Calculated properties

Experiment gives Ag0.5In0.5ZnS2 (alloy) an optical gap of 1.95 eV (solid solution of ZnS and AgInS2). HSE06 predicts that AgZn₂InS₄ (space group I-4, no. 82) has a theoretical band gap Eg of 2.1 eV. G0W0 with spin-orbit coupling predicts that Sr₃Al₃N₅ (space group P-1, no. 2) has a theoretical band gap Eg of 3.7 eV.